* Na2Pd3Se4 (space group Immm, #71): HSE06 calculated Eg 1.01 eV
* Lu3H2O3F (space group P42mc, #105): HSE06 calculated Eg 5.04 eV